We ran r²SCAN+rVV10//rev-vdW-DF2 on the reaction CHCCH* → CHC* + CH* on Si-terminated PtSi(011) (axes b < a < c) (remark: not checked against measurements; the surface itself rearranges) and found that its reaction energy relative to isolated adsorbed species, without coadsorbate interactions is 1.74 eV.